We ran DFT-PBEsol on hexagonal YPd₂Tl₃ in P6/mmm (remark: without LO-TO splitting) and found that its highest-frequency Γ mode without LO–TO splitting is 190 cm⁻¹.
We ran DFT (r2SCAN) on hexagonal LiAgGe₂ in P6̄m2 (remark: without LO-TO splitting) and found that its highest-frequency Γ mode without LO–TO splitting is 406 cm⁻¹.
When rhombohedral CaBi₂SiO₆ in R3 is calculated with SevenNet-l3i5 (machine-learned potential) (remark: without LO-TO splitting), the highest-frequency Γ mode without LO–TO splitting is 680 cm⁻¹.
When trigonal Ba₃Ta₂CrO₉ in P3̄m1 is calculated with DFT-PBEsol (remark: without LO-TO splitting), the highest-frequency Γ mode without LO–TO splitting is 722 cm⁻¹.
When AgH4C2N3Se2 in P21/c is calculated with SevenNet-0+D3(BJ) (machine-learned potential) (remark: without LO-TO splitting), the highest-frequency Γ mode without LO–TO splitting is 3433 cm⁻¹.
When rhombohedral Rh₂Pt₃ in R3̄m is calculated with PET-OMat-S (machine-learned potential) (remark: without LO-TO splitting), the highest-frequency Γ mode without LO–TO splitting is 229 cm⁻¹.
When tetragonal LiNaAl₂Se₄ in I4̄2m is calculated with DFT-PBEsol (remark: without LO-TO splitting), the highest-frequency Γ mode without LO–TO splitting is 413 cm⁻¹.
We ran DFT (r2SCAN) on tetragonal Ba₂GaNbO₆ in P4/mmm (uniaxially strained by -1.6% along [100]) (remark: without LO-TO splitting) and found that its highest-frequency Γ mode without LO–TO splitting is 681 cm⁻¹.
When cubic TiTaFeCo in F4̄3m is calculated with EAM (force field) (remark: without LO-TO splitting), the highest-frequency Γ mode without LO–TO splitting is 273 cm⁻¹.
When Sc2CuIn3 in P3m1 is calculated with PET-OMAD-S (machine-learned potential) (remark: without LO-TO splitting), the highest-frequency Γ mode without LO–TO splitting is 220 cm⁻¹.
When tetragonal Zr₄N₂O₅ in I4cm is calculated with DFT-PBEsol (remark: without LO-TO splitting), the highest-frequency Γ mode without LO–TO splitting is 753 cm⁻¹.
When orthorhombic PdCoCu₄ in Pmmm is calculated with EAM (force field) (remark: without LO-TO splitting), the highest-frequency Γ mode without LO–TO splitting is 274 cm⁻¹.
We ran MACE-MPA-0 (machine-learned potential) on rhombohedral PtAl₂SnO₆ in R3 (remark: without LO-TO splitting) and found that its highest-frequency Γ mode without LO–TO splitting is 644 cm⁻¹.
We ran PET-MAD-S 1.6 (machine-learned potential) on tetragonal Sr₂Pd₄As₃Sb in P4̄m2 (remark: without LO-TO splitting) and found that its highest-frequency Γ mode without LO–TO splitting is 207 cm⁻¹.
We ran PET-OMat-S (machine-learned potential) on NbTaV2C4 in C2/m (remark: without LO-TO splitting) and found that its highest-frequency Γ mode without LO–TO splitting is 673 cm⁻¹.
We ran DFT-PBEsol on BaGeBr6 in Fm-3m (remark: without LO-TO splitting) and found that its highest-frequency Γ mode without LO–TO splitting is 204 cm⁻¹.
When rhombohedral TiSi₄C₅ in R3m is calculated with MACE-MPA-0 (machine-learned potential) (remark: without LO-TO splitting), the highest-frequency Γ mode without LO–TO splitting is 814 cm⁻¹.
When monoclinic C₈H₈Br₄ in P2₁/c (under 0.5 GPa pressure) is calculated with HSE06+D3(BJ) (remark: without LO-TO splitting), the highest-frequency Γ mode without LO–TO splitting is 3158 cm⁻¹.
We ran SevenNet-l3i5 (machine-learned potential) on trigonal MgZn₅S₅Se in P3m1 (remark: without LO-TO splitting) and found that its highest-frequency Γ mode without LO–TO splitting is 374 cm⁻¹.
We ran hybrid DFT (HSE06) on tetragonal TaW₆Cu in P4/mmm (remark: without LO-TO splitting) and found that its highest-frequency Γ mode without LO–TO splitting is 225 cm⁻¹.
We ran MACE-MPA-0 (machine-learned potential) on trigonal FeMn₂Pt₃ in P3m1 (remark: not the ground state; without LO-TO splitting) and found that its highest-frequency Γ mode without LO–TO splitting is 244 cm⁻¹.
When monoclinic Co₃AlNi₄ in P2/m is calculated with PET-OMat-S (machine-learned potential) (remark: without LO-TO splitting), the highest-frequency Γ mode without LO–TO splitting is 350 cm⁻¹.
When tetragonal MgPd₅Cd₂ in I4/mmm is calculated with PET-MAD-S 1.6 (machine-learned potential) (remark: without LO-TO splitting), the highest-frequency Γ mode without LO–TO splitting is 258 cm⁻¹.
We ran DFT (LDA) on cubic TiPdPb in F4̄3m (remark: without LO-TO splitting) and found that its highest-frequency Γ mode without LO–TO splitting is 212 cm⁻¹.
When cubic HfMnRhGe in F4̄3m is calculated with PET-OMat-S+D3(BJ) (machine-learned potential) (remark: without LO-TO splitting), the highest-frequency Γ mode without LO–TO splitting is 247 cm⁻¹.
When tetragonal YSb₂O₄Cl in P4/mmm is calculated with DFT (r2SCAN) (remark: without LO-TO splitting), the highest-frequency Γ mode without LO–TO splitting is 564 cm⁻¹.
When orthorhombic Cs₂Na₂HfS₄ in C222 is calculated with MACE-MPA-0 (machine-learned potential) (remark: without LO-TO splitting), the highest-frequency Γ mode without LO–TO splitting is 361 cm⁻¹.
We ran PET-OMat-S (machine-learned potential) on orthorhombic CoRhAg₁₄ in Cmmm (remark: without LO-TO splitting) and found that its highest-frequency Γ mode without LO–TO splitting is 180 cm⁻¹.
We ran optPBE-vdW on cubic Be₄OsGe in F4̄3m (remark: without LO-TO splitting) and found that its highest-frequency Γ mode without LO–TO splitting is 725 cm⁻¹.
We ran MACE-MPA-0 (machine-learned potential) on monoclinic V₈CrMo in C2/m (remark: without LO-TO splitting) and found that its highest-frequency Γ mode without LO–TO splitting is 279 cm⁻¹.
When Li6UO6 in R-3m (+1% biaxial strain in the (0001) plane) is calculated with DFT (r2SCAN) (remark: without LO-TO splitting), the highest-frequency Γ mode without LO–TO splitting is 713 cm⁻¹.
We ran DFT (r2SCAN) on rhombohedral RbRhS₂ in R3̄m (remark: without LO-TO splitting) and found that its highest-frequency Γ mode without LO–TO splitting is 325 cm⁻¹.